{"formula": "a-InGaZnO (In:Ga:Zn = 3:1:1)", "case": "O atom (bonded to 2 In, 1 Ga and 1 Zn; 3.47 Å from the defect) at an O vacancy holding two H (charge +2; as one H on metal and a hydroxyl; the missing O was bonded to 4 In; nearest metals In at 2.1 Å, In at 2.5 Å, In at 2.6 Å, In at 3.1 Å and In at 3.7 Å)", "xc": "DFT-r2SCAN", "remark": "not checked against measurements; a learned potential made the glass; without the cell's charged background, about 0.2 eV higher per unit of positive charge; with the core hole its sign may differ", "initial-state chemical shift of the O 1s binding energy from its mean in the defect-free film [eV]": 0.50, "O 1s BE shift (initial state only, same atom, defective minus pristine) [eV]": -0.14}
{"formula": "amorphous indium gallium oxide with an atomic In:Ga ratio of 3:1", "case": "O atom (bonded to 2 In and 1 Ga; 2.52 Å from the defect) at interstitial H (charge -1; as a hydroxyl; nearest metals Ga at 2.3 Å, In at 2.4 Å, Ga at 2.6 Å, In at 2.6 Å and In at 3.4 Å)", "xc": "DFT-r2SCAN", "remark": "not checked against measurements; a learned potential made the glass; it may ionize in a larger cell; metals trap two of the electrons, and in HSE06 such forms are almost never as stable as charge +1; without the cell's charged background, about 0.2 eV higher per unit of positive charge; with the core hole its sign may differ", "initial-state chemical shift of the O 1s binding energy from its mean in the defect-free film [eV]": -0.17, "O 1s BE shift (initial state only, same atom, defective minus pristine) [eV]": 0.26}
{"formula": "a-InGaZnO (In:Ga:Zn = 2:1:2)", "case": "O atom (bonded to 1 In, 1 Ga and 1 Zn; 3.58 Å from the defect) at interstitial H (charge -1; as a hydroxyl; nearest metals In at 2.6 Å, In at 2.7 Å, Ga at 2.7 Å, In at 2.8 Å and In at 3.0 Å)", "xc": "DFT-r2SCAN", "remark": "not checked against measurements; a learned potential made the glass; it may ionize in a larger cell; metals trap two of the electrons, and in HSE06 such forms are almost never as stable as charge +1; includes a lasting rearrangement of the glass; without the cell's charged background, about 0.2 eV higher per unit of positive charge; with the core hole its sign may differ", "initial-state chemical shift of the O 1s binding energy from its mean in the defect-free film [eV]": -0.06, "O 1s BE shift (initial state only, same atom, defective minus pristine) [eV]": 0.21}
{"formula": "amorphous indium gallium oxide with an atomic In:Ga ratio of 1:2", "case": "O atom (bonded to 1 In and 2 Ga; 3.94 Å from the defect) at an O vacancy (charge +2; the missing O was bonded to 2 In and 2 Ga; nearest metals Ga at 2.3 Å, In at 2.4 Å, Ga at 2.4 Å, In at 2.4 Å and Ga at 3.3 Å)", "xc": "DFT-r2SCAN", "remark": "not checked against measurements; a learned potential made the glass; without the cell's charged background, about 0.2 eV higher per unit of positive charge; with the core hole its sign may differ", "initial-state chemical shift of the O 1s binding energy from its mean in the defect-free film [eV]": -0.04, "O 1s BE shift (initial state only, same atom, defective minus pristine) [eV]": 0.07}
{"formula": "amorphous In-Zn oxide (In:Zn = 2:1)", "case": "O atom (bonded to 2 In and 2 Zn; 3.80 Å from the defect) at interstitial H (charge -1; as H on metal; nearest metals In at 1.8 Å, In at 1.9 Å, Zn at 2.9 Å, In at 3.0 Å and In at 3.2 Å)", "xc": "DFT-r2SCAN", "remark": "not checked against measurements; a learned potential made the glass; usually not the lowest form at this charge; without the cell's charged background, about 0.2 eV higher per unit of positive charge; with the core hole its sign may differ", "initial-state chemical shift of the O 1s binding energy from its mean in the defect-free film [eV]": -0.07, "O 1s BE shift (initial state only, same atom, defective minus pristine) [eV]": 0.07}
{"formula": "a-InGaZnO (In:Ga:Zn = 3:1:2)", "case": "O atom (bonded to 1 Ga and 2 Zn; 3.64 Å from the defect) at interstitial H (charge -1; as a hydroxyl; nearest metals Ga at 2.6 Å, In at 2.7 Å, In at 2.7 Å, Zn at 2.8 Å and Zn at 2.8 Å)", "xc": "DFT-r2SCAN", "remark": "not checked against measurements; a learned potential made the glass; metals trap two of the electrons, and in HSE06 such forms are almost never as stable as charge +1; includes a lasting rearrangement of the glass; without the cell's charged background, about 0.2 eV higher per unit of positive charge; with the core hole its sign may differ", "initial-state chemical shift of the O 1s binding energy from its mean in the defect-free film [eV]": -0.04, "O 1s BE shift (initial state only, same atom, defective minus pristine) [eV]": 0.22}
{"formula": "amorphous gallium zinc oxide with an atomic Ga:Zn ratio of 1:5", "case": "O atom (bonded to 1 Ga and 2 Zn; to 1 Ga and 3 Zn without the defect; 3.06 Å from the defect) at an O vacancy with one H 2.8 Å away (charge -1; as H on metal; the missing O was bonded to 1 Ga and 2 Zn; the metals nearest to the vacant site are Zn at 1.5 Å, Ga at 1.6 Å, Zn at 1.9 Å, Zn at 3.2 Å and Zn at 3.5 Å)", "xc": "DFT-r2SCAN", "remark": "not checked against measurements; a learned potential made the glass; metals trap two of the electrons, and in HSE06 such forms are almost never as stable as charge +1; without the cell's charged background, about 0.2 eV higher per unit of positive charge; with the core hole its sign may differ", "initial-state chemical shift of the O 1s binding energy from its mean in the defect-free film [eV]": -0.17, "O 1s BE shift (initial state only, same atom, defective minus pristine) [eV]": -0.35}
{"formula": "a-InGaZnO (In:Ga:Zn = 2:2:1)", "case": "O atom (bonded to 1 In and 2 Ga; 2.81 Å from the defect) at interstitial H (charge -1; as a hydroxyl; nearest metals In at 2.6 Å, Ga at 2.7 Å, In at 2.8 Å, Ga at 2.8 Å and In at 2.8 Å)", "xc": "DFT-r2SCAN", "remark": "not checked against measurements; a learned potential made the glass; metals trap two of the electrons, and in HSE06 such forms are almost never as stable as charge +1; includes a lasting rearrangement of the glass; without the cell's charged background, about 0.2 eV higher per unit of positive charge; with the core hole its sign may differ", "initial-state chemical shift of the O 1s binding energy from its mean in the defect-free film [eV]": 0.36, "O 1s BE shift (initial state only, same atom, defective minus pristine) [eV]": -0.34}
{"formula": "a-InGaZnO (In:Ga:Zn = 1:3:6)", "case": "O atom (neighbours Zn at 1.98 Å (which has 4 O), Zn at 1.99 Å (4 O), Zn at 2.01 Å (4 O), In at 2.18 Å (3 O); 1.54 Å from the defect) at an O vacancy (charge 0; the missing O was bonded to 1 In, 1 Ga and 2 Zn; nearest metals In at 1.6 Å, Ga at 1.9 Å, Zn at 2.1 Å, Zn at 2.1 Å and Zn at 3.5 Å)", "xc": "DFT-r2SCAN", "remark": "not checked against measurements; a learned potential made the glass; with the core hole its sign may differ", "initial-state chemical shift of the O 1s binding energy from its mean in the defect-free film [eV]": 0.30, "O 1s BE shift (initial state only, same atom, defective minus pristine) [eV]": 0.55}
{"formula": "amorphous InGaZnO4 quenched at 3 K/ps", "case": "O atom (bonded to 2 In, 1 Ga and 1 Zn; to 1 In, 1 Ga and 1 Zn without the defect; 3.95 Å from the defect) at an O vacancy (charge +2; the missing O was bonded to 2 In and 1 Ga; nearest metals Ga at 2.3 Å, In at 2.5 Å, Zn at 2.6 Å, In at 2.9 Å and Zn at 3.2 Å)", "xc": "DFT-r2SCAN", "remark": "not checked against measurements; a learned potential made the glass; includes a lasting rearrangement of the glass; without the cell's charged background, about 0.2 eV higher per unit of positive charge; with the core hole its sign may differ", "initial-state chemical shift of the O 1s binding energy from its mean in the defect-free film [eV]": 0.18, "O 1s BE shift (initial state only, same atom, defective minus pristine) [eV]": 0.36}
{"formula": "amorphous indium gallium oxide with an atomic In:Ga ratio of 1:1", "case": "O atom (bonded to 2 In and 1 Ga; 3.24 Å from the defect) at an O vacancy holding one H (charge +1; as H on metal; the missing O was bonded to 1 In and 2 Ga; nearest metals Ga at 1.6 Å, In at 2.2 Å, Ga at 2.8 Å, In at 3.4 Å and Ga at 3.6 Å)", "xc": "DFT-r2SCAN", "remark": "not checked against measurements; a learned potential made the glass; includes a lasting rearrangement of the glass; without the cell's charged background, about 0.2 eV higher per unit of positive charge; with the core hole its sign may differ", "initial-state chemical shift of the O 1s binding energy from its mean in the defect-free film [eV]": 0.72, "O 1s BE shift (initial state only, same atom, defective minus pristine) [eV]": 0.19}
{"formula": "amorphous indium gallium oxide with an atomic In:Ga ratio of 1:5", "case": "O atom (neighbours Ga at 1.83 Å (which has 4 O), Ga at 1.84 Å (4 O), Ga at 1.95 Å (5 O)), defect-free, quenched sample 7", "xc": "DFT-r2SCAN", "remark": "not checked against measurements; a learned potential made the glass", "initial-state chemical shift of the O 1s binding energy from its mean in the defect-free film [eV]": 0.32}
{"formula": "a-InGaZnO (In:Ga:Zn = 1:4:1)", "case": "O atom (bonded to 3 Ga; 3.55 Å from the defect) at an O vacancy holding one H (charge +1; as H on metal; the missing O was bonded to 2 Ga and 1 Zn; nearest metals Ga at 1.7 Å, Ga at 2.2 Å, Zn at 2.7 Å, Ga at 2.9 Å and Ga at 3.5 Å)", "xc": "DFT-r2SCAN", "remark": "not checked against measurements; a learned potential made the glass; without the cell's charged background, about 0.2 eV higher per unit of positive charge; with the core hole its sign may differ", "initial-state chemical shift of the O 1s binding energy from its mean in the defect-free film [eV]": 0.09, "O 1s BE shift (initial state only, same atom, defective minus pristine) [eV]": 0.20}
{"formula": "a-InGaZnO (In:Ga:Zn = 3:2:1)", "case": "O atom (bonded to 2 In and 1 Ga; 3.70 Å from the defect) at an O vacancy (charge +2; the missing O was bonded to 2 In, 1 Ga and 1 Zn; nearest metals In at 2.3 Å, In at 2.3 Å, Ga at 2.3 Å, Zn at 2.4 Å and Ga at 3.6 Å)", "xc": "DFT-r2SCAN", "remark": "not checked against measurements; a learned potential made the glass; includes a lasting rearrangement of the glass; without the cell's charged background, about 0.2 eV higher per unit of positive charge; with the core hole its sign may differ", "initial-state chemical shift of the O 1s binding energy from its mean in the defect-free film [eV]": 0.17, "O 1s BE shift (initial state only, same atom, defective minus pristine) [eV]": 0.13}
{"formula": "amorphous In-Ga-Zn oxide (In:Ga:Zn = 1:1:4)", "case": "O atom (bonded to 1 Ga and 3 Zn; to 2 Ga and 2 Zn without the defect; 2.33 Å from the defect) at an O vacancy (charge +2; the missing O was bonded to 4 Zn; nearest metals Zn at 1.9 Å, Zn at 2.0 Å, Zn at 2.2 Å, Zn at 2.5 Å and Zn at 3.4 Å)", "xc": "DFT-r2SCAN", "remark": "not checked against measurements; a learned potential made the glass; includes a lasting rearrangement of the glass; without the cell's charged background, about 0.2 eV higher per unit of positive charge; with the core hole its sign may differ", "initial-state chemical shift of the O 1s binding energy from its mean in the defect-free film [eV]": 0.22, "O 1s BE shift (initial state only, same atom, defective minus pristine) [eV]": 0.30}
{"formula": "a-InGaZnO (In:Ga:Zn = 10:1:1)", "case": "O atom (bonded to 4 In; 2.61 Å from the defect) at interstitial H (charge +1; as a hydroxyl; nearest metals In at 2.5 Å, In at 2.6 Å, In at 2.6 Å, In at 2.8 Å and In at 3.1 Å)", "xc": "DFT-r2SCAN", "remark": "not checked against measurements; a learned potential made the glass; includes a lasting rearrangement of the glass; without the cell's charged background, about 0.2 eV higher per unit of positive charge; with the core hole its sign may differ", "initial-state chemical shift of the O 1s binding energy from its mean in the defect-free film [eV]": 0.22, "O 1s BE shift (initial state only, same atom, defective minus pristine) [eV]": -0.03}